Calculated properties

r²SCAN predicts that EuSn(BO3)2 (#148) has an E_f of -2.6 eV atom⁻¹.
Experimentally, MgMoO4 (C2/m) has a formation enthalpy of -329.9 kcal/mol (298 K). r²SCAN predicts that magnesium molybdate (MgMoO4) (#63) has an E_f of -2.5 eV atom⁻¹.
r²SCAN+rVV10 gives NaSr2La5Zn16Al8 (#123) an E_f of -0.4 eV atom⁻¹.
r²SCAN gives Na4InO (F-43m) an E_f of -0.6 eV atom⁻¹.